Mo(C6H6)2* → Mo(C6H6)* + C6H6* on NH-precovered Mo(110) (4.6 NH/nm²), in-plane cell area 1.75 nm² by optB88-vdW//rev-vdW-DF2 (remark: the same calculation in rev-vdW-DF2 missed its lab check on clean surfaces' barriers; any barrier to entering the layer is left out; the saddle is mainly another motion than the bond's breaking) => TS energy vs. gas-phase reactant -0.24 eV
the reaction RuO4* → RuO3* + O* on Ru(0001) precovered with 5.9 NH per nm², 1.02 nm² cell by rev-vdW-DF2 (remark: this method missed its lab check on clean surfaces' barriers) => TS energy vs. gas-phase reactant -4.03 eV
splitting of RhCl(CO)2* into RhCl(CO)* and CO* on the (111) face of rhodium with preadsorbed chlorine at 6.0 × 10¹⁴ cm⁻², in-plane cell area 1.01 nm² by rev-vdW-DF2 (remark: this method missed its lab check on clean surfaces' barriers; any barrier to entering the layer is left out) => TS energy vs. gas-phase reactant -1.82 eV